Relaxed structures from a DFT study of NbF5 adsorbed on Si-terminated NbSi2(10-12) precovered with 6.5 CH3 per nm²

They can include metastable forms and reference structures, such as a clean host or a free molecule. Learned potentials proposed many of the starting structures, and made any amorphous part.

A slab (C10F5H30Nb28Si60), relaxed in rev-vdW-DF2 with the first 45 atoms held:
133
Lattice="14.3393 0 0 -4.658 10.7008 0 0 0 27.5" pbc="T T F"
Si 10.837 1.617 6
Si 6.56 2.243 6.037
Si -0.275 5.184 6
Si 9.787 5.81 6.037
Si 2.952 8.751 6
Si -1.325 9.377 6.037
Si 13.782 0.504 6.487
Si 2.67 4.071 6.487
Si 5.897 7.638 6.487
Nb 8.364 0.541 6.881
Si 4.105 1.081 6.863
Nb 11.592 4.108 6.881
Si 7.332 4.648 6.863
Nb 0.479 7.674 6.881
Si 10.559 8.215 6.863
Nb 0.284 2.986 7.313
Nb 3.511 6.553 7.313
Nb 6.738 10.12 7.313
Nb 1.702 0.082 7.744
Nb 4.929 3.648 7.744
Nb 8.156 7.215 7.744
Si 9.119 3.031 7.763
Si -1.993 6.598 7.763
Si 1.234 10.165 7.763
Si 12.238 1.901 8.138
Si 1.126 5.468 8.138
Si 4.353 9.035 8.138
Si 6.803 2.023 8.588
Si 2.526 2.649 8.626
Si 10.03 5.59 8.588
Si 5.753 6.216 8.626
Si -1.082 9.157 8.588
Si 8.981 9.783 8.626
Si 9.748 0.911 9.076
Si -1.364 4.478 9.076
Si 1.863 8.045 9.076
Nb 4.331 0.947 9.47
Si 0.071 1.487 9.451
Nb 7.558 4.514 9.47
Si 3.298 5.054 9.451
Nb 10.785 8.081 9.47
Si 6.525 8.621 9.451
Nb 10.589 3.393 9.901
Nb -0.523 6.96 9.901
Nb 2.704 10.526 9.901
Si 5.126 3.44 10.344
Nb 0.902 4.069 10.309
Si 8.322 7.024 10.327
Nb 4.133 7.625 10.271
Nb 11.996 0.499 10.354
Si -2.76 10.566 10.355
Si 8.212 2.302 10.71
Si 11.445 5.864 10.689
Si 0.334 9.416 10.716
Si 1.725 6.648 11.106
Si 2.668 2.372 11.184
Si 4.936 10.23 11.175
Si 12.83 3.059 11.265
Si 5.99 6.014 11.318
Si 9.175 9.567 11.252
Si 5.769 1.316 11.655
Si 8.902 4.946 11.753
Nb 3.538 5.026 11.907
Si -2.143 8.494 11.866
Nb 0.31 1.363 11.984
Nb 6.736 8.566 11.962
Si -0.728 5.457 12.116
Si 2.607 8.981 12.117
Si 10.456 1.858 12.168
Nb 9.835 7.342 12.403
Nb 3.427 0.218 12.53
Nb 6.537 3.747 12.516
Nb 11.179 4.462 12.817
Nb 0.204 7.909 12.813
Nb 7.97 0.861 12.892
Si 1.211 4.123 12.903
Si 4.356 7.409 12.852
Si 12.303 0.308 13.081
Si 3.977 2.964 13.102
Si -3.731 9.894 13.194
Si 7.44 6.422 13.304
Si 8.966 3.206 13.446
Si -2.146 6.726 13.661
Si 4.939 9.596 13.718
Si 1.138 9.999 13.69
Si 2.176 6.351 13.76
H 12.081 2.981 14.222
Si 0.162 2.517 14.324
Nb 5.538 1.625 14.585
H 9.691 7.821 14.576
F 3.677 0.458 14.706
F 6.441 3.517 14.71
C 9.996 8.907 14.716
F 3.737 2.926 14.827
H -1.336 4.481 14.781
C -1.447 3.394 14.875
H 10.506 4.727 14.945
C 12.033 0.457 15.003
F 7.554 1.198 15.002
C 9.683 3.96 15.043
H 0.268 7.839 15.009
H 9.097 9.381 15.125
H 11.144 1.056 15.248
C 6.94 6.335 15.153
H 5.842 6.391 15.219
C 0.732 8.851 15.203
H 7.21 10.151 15.405
H 12.901 0.884 15.519
H -3.566 8.88 15.49
H 8.887 4.506 15.563
C 2.492 5.978 15.61
C -1.988 6.904 15.577
C 4.765 9.383 15.621
H 10.062 3.16 15.694
H 3.134 5.091 15.706
H 7.244 5.427 15.684
H 7.364 7.216 15.661
H 1.963 1.52 15.787
H 1.642 8.634 15.774
H 3.784 8.933 15.831
H 0.019 9.408 15.824
C 1.046 2.098 15.944
H 12.581 3.183 15.909
H -1.152 6.277 15.926
H -1.78 7.93 15.908
H 5.542 8.729 16.042
H 1.546 5.792 16.142
H 11.432 6.555 16.073
H 2.999 6.822 16.103
H 4.791 10.36 16.124
F 5.408 1.595 16.496
H 1.304 3.017 16.494
H 0.363 1.512 16.583

A slab (C10F5H30Nb28Si60), relaxed in rev-vdW-DF2 with the first 45 atoms held:
133
Lattice="14.3393 0 0 -4.658 10.7008 0 0 0 27.5" pbc="T T F"
Si 10.837 1.617 6
Si 6.56 2.243 6.037
Si -0.275 5.184 6
Si 9.787 5.81 6.037
Si 2.952 8.751 6
Si -1.325 9.377 6.037
Si 13.782 0.504 6.487
Si 2.67 4.071 6.487
Si 5.897 7.638 6.487
Nb 8.364 0.541 6.881
Si 4.105 1.081 6.863
Nb 11.592 4.108 6.881
Si 7.332 4.648 6.863
Nb 0.479 7.674 6.881
Si 10.559 8.215 6.863
Nb 0.284 2.986 7.313
Nb 3.511 6.553 7.313
Nb 6.738 10.12 7.313
Nb 1.702 0.082 7.744
Nb 4.929 3.648 7.744
Nb 8.156 7.215 7.744
Si 9.119 3.031 7.763
Si -1.993 6.598 7.763
Si 1.234 10.165 7.763
Si 12.238 1.901 8.138
Si 1.126 5.468 8.138
Si 4.353 9.035 8.138
Si 6.803 2.023 8.588
Si 2.526 2.649 8.626
Si 10.03 5.59 8.588
Si 5.753 6.216 8.626
Si -1.082 9.157 8.588
Si 8.981 9.783 8.626
Si 9.748 0.911 9.076
Si -1.364 4.478 9.076
Si 1.863 8.045 9.076
Nb 4.331 0.947 9.47
Si 0.071 1.487 9.451
Nb 7.558 4.514 9.47
Si 3.298 5.054 9.451
Nb 10.785 8.081 9.47
Si 6.525 8.621 9.451
Nb 10.589 3.393 9.901
Nb -0.523 6.96 9.901
Nb 2.704 10.526 9.901
Si 5.098 3.434 10.322
Nb 0.904 4.069 10.285
Si 8.326 7 10.33
Nb 4.118 7.62 10.274
Si -2.814 10.565 10.332
Nb 12.014 0.518 10.394
Si 8.168 2.308 10.689
Si 11.435 5.846 10.72
Si 0.315 9.434 10.698
Si 12.864 3.102 11.104
Si 1.733 6.63 11.138
Si 2.73 2.426 11.234
Si 5.959 6.003 11.25
Si 4.98 10.223 11.195
Si 9.147 9.575 11.295
Si 5.683 1.341 11.771
Si 8.941 4.899 11.799
Si -2.194 8.474 11.781
Nb 0.319 1.424 11.976
Si 10.303 1.866 12.038
Nb 3.506 4.94 11.986
Nb 6.704 8.479 11.99
Si -0.671 5.423 12.121
Si 2.527 8.979 12.158
Nb 3.334 0.213 12.428
Nb 6.572 3.782 12.43
Nb 9.795 7.332 12.448
Nb 7.944 0.812 12.799
Nb 11.279 4.306 12.843
Nb 0.112 7.939 12.801
Si 1.195 3.97 12.856
Si 4.309 7.284 12.853
Si 12.35 1.297 13.163
Si 4.171 2.744 13.201
Si 7.411 6.309 13.23
Si -3.714 9.904 13.209
Si -2.172 6.675 13.545
Si 8.913 3.105 13.565
Si 1.001 10.273 13.55
Si 4.674 9.458 13.706
Si 1.977 6.327 13.755
Si -0.817 3.284 13.941
H 3.051 0.735 14.581
H 6.319 4.234 14.556
H 9.578 7.829 14.572
C 3.395 1.81 14.703
C 6.661 5.311 14.697
C 9.946 8.9 14.707
H 7.16 10.062 14.681
C 11.875 0.455 14.808
H 7.605 0.836 14.906
H 10.894 4.339 14.927
H -0.216 7.896 14.918
H 2.484 2.346 15.008
H 5.749 5.822 15.039
C 6.587 0.334 15.051
C 9.897 3.792 15.066
C -1.22 7.368 15.063
H 9.067 9.407 15.122
H 10.896 0.799 15.173
H 5.993 1.109 15.549
H 4.098 1.775 15.547
H 7.377 5.26 15.529
H -3.637 8.816 15.498
H 12.638 0.661 15.574
H 9.302 4.529 15.621
C 2.292 5.961 15.609
H -1.81 8.099 15.631
C 4.807 9.075 15.618
H 10.156 2.957 15.733
H -0.964 6.522 15.719
H 5.747 8.495 15.688
C -0.512 3.11 15.821
H 3.115 5.244 15.751
H 2.149 10.228 15.766
H 3.957 8.46 15.94
H 0.225 2.323 16.044
H 1.383 5.546 16.073
H -0.128 4.06 16.224
H 2.54 6.887 16.151
H 4.858 10.001 16.204
H 12.893 2.875 16.353
F 7.595 7.584 16.946
F 5.222 6.622 17.492
F 6.773 9.888 17.876
Nb 6.179 8.12 18.111
F 4.561 8.803 18.809
F 6.952 7.561 19.699

A slab (C10F5H30Nb28Si60), relaxed in rev-vdW-DF2 with the first 45 atoms held:
133
Lattice="14.3393 0 0 -4.658 10.7008 0 0 0 27.5" pbc="T T F"
Si 10.837 1.617 6
Si 6.56 2.243 6.037
Si -0.275 5.184 6
Si 9.787 5.81 6.037
Si 2.952 8.751 6
Si -1.325 9.377 6.037
Si 13.782 0.504 6.487
Si 2.67 4.071 6.487
Si 5.897 7.638 6.487
Nb 8.364 0.541 6.881
Si 4.105 1.081 6.863
Nb 11.592 4.108 6.881
Si 7.332 4.648 6.863
Nb 0.479 7.674 6.881
Si 10.559 8.215 6.863
Nb 0.284 2.986 7.313
Nb 3.511 6.553 7.313
Nb 6.738 10.12 7.313
Nb 1.702 0.082 7.744
Nb 4.929 3.648 7.744
Nb 8.156 7.215 7.744
Si 9.119 3.031 7.763
Si -1.993 6.598 7.763
Si 1.234 10.165 7.763
Si 12.238 1.901 8.138
Si 1.126 5.468 8.138
Si 4.353 9.035 8.138
Si 6.803 2.023 8.588
Si 2.526 2.649 8.626
Si 10.03 5.59 8.588
Si 5.753 6.216 8.626
Si -1.082 9.157 8.588
Si 8.981 9.783 8.626
Si 9.748 0.911 9.076
Si -1.364 4.478 9.076
Si 1.863 8.045 9.076
Nb 4.331 0.947 9.47
Si 0.071 1.487 9.451
Nb 7.558 4.514 9.47
Si 3.298 5.054 9.451
Nb 10.785 8.081 9.47
Si 6.525 8.621 9.451
Nb 10.589 3.393 9.901
Nb -0.523 6.96 9.901
Nb 2.704 10.526 9.901
Nb 12.003 0.48 10.349
Nb 0.889 4.06 10.28
Si 8.316 7.003 10.309
Nb 4.114 7.635 10.332
Si -2.773 10.547 10.348
Si 5.143 3.447 10.369
Si 8.2 2.282 10.696
Si 11.453 5.87 10.701
Si 0.266 9.426 10.705
Si 2.701 2.382 11.111
Si 12.858 3.076 11.13
Si 5.979 5.999 11.084
Si 1.742 6.66 11.162
Si 9.164 9.558 11.317
Si 4.951 10.215 11.27
Si 5.742 1.33 11.682
Si 8.941 4.887 11.699
Si -2.211 8.484 11.888
Nb 0.334 1.405 11.968
Nb 3.523 5.017 11.966
Nb 6.747 8.436 12.011
Si 2.439 9 12.036
Si 10.383 1.83 12.103
Si -0.692 5.424 12.204
Nb 9.792 7.28 12.391
Nb 3.398 0.24 12.501
Nb 6.488 3.846 12.625
Si 1.128 3.787 12.842
Nb 11.237 4.361 12.772
Nb 0.088 7.902 12.79
Si 12.402 0.692 12.949
Nb 7.942 0.878 12.866
Si 3.799 2.914 13.17
Si 4.457 8.611 13.192
Si 7.577 6.246 13.276
Si -3.683 9.916 13.297
Si 8.965 3.194 13.467
Si 1.652 5.972 13.7
Si 5.167 6.16 13.709
Si -2.237 6.679 13.674
Si 1.053 9.946 13.734
Si -1.06 2.94 13.79
H 7.147 9.065 14.075
C 7.229 10.164 14.318
Nb 5.449 1.583 14.562
H 9.546 7.335 14.583
F 3.61 0.433 14.698
F 6.406 3.416 14.782
C 8.6 6.76 14.823
H 6.27 10.465 14.757
F 7.523 1.176 14.935
F 3.633 2.894 14.904
H 10.816 4.312 14.983
H 0.066 7.777 14.982
C 9.916 3.628 15.063
C 4.179 8.959 15.067
H 7.999 10.178 15.104
C 0.568 8.763 15.197
C -3.789 9.891 15.211
H 3.839 9.987 15.26
H 8.003 7.476 15.405
H 3.402 8.281 15.445
H 0.422 0.14 15.537
H 10.287 2.686 15.493
H 8.929 5.948 15.478
C 1.747 5.639 15.589
C 5.257 6.095 15.623
C -2.189 6.838 15.591
H 5.094 8.775 15.643
H -2.757 9.886 15.592
C -0.786 2.704 15.675
H 9.998 9.057 15.664
H 9.253 4.108 15.795
H 2.394 4.774 15.788
H 1.435 8.507 15.814
H -0.148 9.349 15.787
H 0.247 2.397 15.896
H 5.527 5.066 15.9
H -2 7.857 15.949
H 0.735 5.412 15.959
H -1.382 6.19 15.968
H 11.204 6.487 16.031
H 6.008 6.775 16.047
H 12.865 1.949 16.086
H 4.286 6.329 16.074
H -0.986 3.652 16.2
H 2.118 6.499 16.164
F 5.345 1.46 16.472

A slab (C10F5H30Nb28Si60), relaxed in rev-vdW-DF2 with the first 45 atoms held:
133
Lattice="14.3393 0 0 -4.658 10.7008 0 0 0 27.5" pbc="T T F"
Si 10.837 1.617 6
Si 6.56 2.243 6.037
Si -0.275 5.184 6
Si 9.787 5.81 6.037
Si 2.952 8.751 6
Si -1.325 9.377 6.037
Si 13.782 0.504 6.487
Si 2.67 4.071 6.487
Si 5.897 7.638 6.487
Nb 8.364 0.541 6.881
Si 4.105 1.081 6.863
Nb 11.592 4.108 6.881
Si 7.332 4.648 6.863
Nb 0.479 7.674 6.881
Si 10.559 8.215 6.863
Nb 0.284 2.986 7.313
Nb 3.511 6.553 7.313
Nb 6.738 10.12 7.313
Nb 1.702 0.082 7.744
Nb 4.929 3.648 7.744
Nb 8.156 7.215 7.744
Si 9.119 3.031 7.763
Si -1.993 6.598 7.763
Si 1.234 10.165 7.763
Si 12.238 1.901 8.138
Si 1.126 5.468 8.138
Si 4.353 9.035 8.138
Si 6.803 2.023 8.588
Si 2.526 2.649 8.626
Si 10.03 5.59 8.588
Si 5.753 6.216 8.626
Si -1.082 9.157 8.588
Si 8.981 9.783 8.626
Si 9.748 0.911 9.076
Si -1.364 4.478 9.076
Si 1.863 8.045 9.076
Nb 4.331 0.947 9.47
Si 0.071 1.487 9.451
Nb 7.558 4.514 9.47
Si 3.298 5.054 9.451
Nb 10.785 8.081 9.47
Si 6.525 8.621 9.451
Nb 10.589 3.393 9.901
Nb -0.523 6.96 9.901
Nb 2.704 10.526 9.901
Si 5.092 3.442 10.318
Nb 0.892 4.066 10.267
Si 8.322 7.001 10.336
Nb 4.123 7.62 10.275
Si -2.806 10.572 10.323
Nb 12.012 0.521 10.391
Si 8.179 2.306 10.688
Si 11.431 5.831 10.726
Si 0.322 9.434 10.694
Si 12.854 3.103 11.11
Si 1.74 6.622 11.129
Si 2.742 2.434 11.229
Si 4.976 10.246 11.216
Si 5.967 6.021 11.326
Si 9.157 9.575 11.271
Si 5.646 1.357 11.781
Si -2.171 8.484 11.757
Si 8.961 4.87 11.878
Nb 0.329 1.415 11.957
Nb 3.521 4.92 11.976
Nb 6.728 8.513 11.967
Si 10.276 1.916 12.102
Si -0.643 5.397 12.163
Si 2.534 8.982 12.16
Nb 3.33 0.206 12.425
Nb 6.576 3.752 12.4
Nb 9.816 7.337 12.425
Nb 7.925 0.826 12.782
Si 1.246 3.938 12.817
Nb 0.127 7.928 12.789
Nb 11.329 4.3 12.913
Si 4.304 7.279 12.86
Si 12.343 1.244 13.134
Si -3.718 9.878 13.191
Si 7.442 6.365 13.313
Si 4.234 2.819 13.413
Si -2.153 6.716 13.511
Si 0.984 10.264 13.536
Si 8.838 3.155 13.691
Si 1.954 6.275 13.748
Si 4.619 9.441 13.739
Si -0.721 3.175 13.899
H 2.824 0.678 14.454
H 6.309 4.215 14.517
H 9.627 7.77 14.55
H 7.177 9.95 14.591
C 3.225 1.717 14.663
C 9.959 8.854 14.684
C 11.904 0.34 14.753
C 5.479 3.509 14.771
H 7.48 0.914 14.939
H 2.307 2.263 14.924
H -0.203 7.859 14.926
C 6.553 0.267 15.063
F 11.215 4.091 15.116
C 6.885 6.461 15.149
C -1.221 7.359 15.056
H 9.07 9.341 15.098
H 10.947 0.684 15.166
H 5.787 6.539 15.17
H 4.786 4.174 15.315
H 12.694 0.52 15.499
H 5.918 2.795 15.475
H -3.622 8.783 15.475
H 3.84 1.584 15.564
C 2.241 5.895 15.61
H 7.309 7.378 15.587
H -1.799 8.092 15.631
C 4.645 9.194 15.648
H 5.881 0.897 15.659
H -1.006 6.486 15.692
H 2.222 10.124 15.683
C -0.403 3.015 15.77
H 2.5 4.838 15.775
H 7.185 5.622 15.78
H 0.321 2.209 15.971
H 3.072 6.512 15.989
H 3.805 8.553 15.957
H 5.573 8.698 15.96
H 0.019 3.957 16.154
F 9.484 5.675 16.229
H 1.347 6.133 16.207
H 4.57 10.158 16.168
H 13.011 2.815 16.325
Nb 9.582 3.779 16.302
F 9.511 1.869 16.439
F 7.821 3.807 16.972
F 10.958 3.71 17.594

A slab (C10F5H30Nb28Si60), relaxed in rev-vdW-DF2 with the first 45 atoms held:
133
Lattice="14.3393 0 0 -4.658 10.7008 0 0 0 27.5" pbc="T T F"
Si 10.837 1.617 6
Si 6.56 2.243 6.037
Si -0.275 5.184 6
Si 9.787 5.81 6.037
Si 2.952 8.751 6
Si -1.325 9.377 6.037
Si 13.782 0.504 6.487
Si 2.67 4.071 6.487
Si 5.897 7.638 6.487
Nb 8.364 0.541 6.881
Si 4.105 1.081 6.863
Nb 11.592 4.108 6.881
Si 7.332 4.648 6.863
Nb 0.479 7.674 6.881
Si 10.559 8.215 6.863
Nb 0.284 2.986 7.313
Nb 3.511 6.553 7.313
Nb 6.738 10.12 7.313
Nb 1.702 0.082 7.744
Nb 4.929 3.648 7.744
Nb 8.156 7.215 7.744
Si 9.119 3.031 7.763
Si -1.993 6.598 7.763
Si 1.234 10.165 7.763
Si 12.238 1.901 8.138
Si 1.126 5.468 8.138
Si 4.353 9.035 8.138
Si 6.803 2.023 8.588
Si 2.526 2.649 8.626
Si 10.03 5.59 8.588
Si 5.753 6.216 8.626
Si -1.082 9.157 8.588
Si 8.981 9.783 8.626
Si 9.748 0.911 9.076
Si -1.364 4.478 9.076
Si 1.863 8.045 9.076
Nb 4.331 0.947 9.47
Si 0.071 1.487 9.451
Nb 7.558 4.514 9.47
Si 3.298 5.054 9.451
Nb 10.785 8.081 9.47
Si 6.525 8.621 9.451
Nb 10.589 3.393 9.901
Nb -0.523 6.96 9.901
Nb 2.704 10.526 9.901
Si 5.099 3.435 10.323
Nb 0.903 4.07 10.284
Si 8.321 6.999 10.331
Nb 4.119 7.619 10.273
Si -2.812 10.565 10.33
Nb 12.013 0.519 10.392
Si 8.168 2.31 10.687
Si 11.435 5.845 10.72
Si 0.316 9.433 10.7
Si 12.863 3.103 11.105
Si 1.733 6.633 11.141
Si 2.728 2.427 11.234
Si 4.979 10.222 11.205
Si 5.961 6.004 11.251
Si 9.141 9.571 11.283
Si 5.681 1.343 11.767
Si 8.941 4.899 11.8
Si -2.183 8.467 11.775
Nb 0.315 1.424 11.974
Si 10.301 1.866 12.037
Nb 3.506 4.94 11.987
Nb 6.705 8.479 11.99
Si -0.674 5.425 12.121
Si 2.532 8.98 12.169
Nb 3.334 0.214 12.426
Nb 6.57 3.785 12.431
Nb 9.8 7.334 12.441
Nb 7.939 0.816 12.791
Nb 11.279 4.306 12.844
Nb 0.115 7.939 12.808
Si 1.187 3.967 12.851
Si 4.318 7.276 12.853
Si 12.345 1.276 13.159
Si 4.166 2.743 13.203
Si 7.418 6.314 13.23
Si -3.708 9.904 13.177
Si 0.994 10.281 13.55
Si 8.914 3.103 13.566
Si -2.174 6.674 13.551
Si 4.632 9.44 13.735
Si 1.965 6.306 13.758
Si -0.822 3.264 13.94
H 3.042 0.728 14.574
H 6.316 4.258 14.57
H 9.598 7.83 14.572
C 3.376 1.805 14.697
C 6.677 5.327 14.711
C 9.951 8.904 14.693
H 7.119 10.026 14.677
C 11.853 0.421 14.794
H 7.603 0.841 14.898
H 10.89 4.35 14.925
H -0.217 7.886 14.925
C 6.564 0.38 15.039
H 2.456 2.334 14.99
H 10.873 0.776 15.146
C 9.908 3.776 15.062
H 5.779 5.859 15.061
C -1.222 7.359 15.069
H 9.081 9.453 15.073
H -3.577 8.877 15.435
H 5.981 1.194 15.487
H 7.408 5.266 15.53
H 12.609 0.622 15.569
H 4.066 1.773 15.553
H 9.318 4.495 15.645
C 2.299 5.913 15.607
C 4.676 9.094 15.629
H 10.193 2.931 15.707
H 2.91 5.004 15.718
H -0.967 6.502 15.712
H -1.801 8.079 15.66
C -0.499 3.074 15.815
H 2.09 10.301 15.792
H 5.492 8.398 15.877
H 3.724 8.635 15.937
H 0.161 2.219 16.029
H 2.834 6.751 16.079
H -0.013 3.983 16.202
H 1.353 5.774 16.153
H 4.816 10.018 16.209
H 12.899 2.932 16.367
F 7.788 7.751 16.798
F 10.088 6.582 16.883
F 8.926 9.954 17.586
Nb 9.399 8.133 17.725
F -3.142 8.727 17.806
F 9.02 7.635 19.462
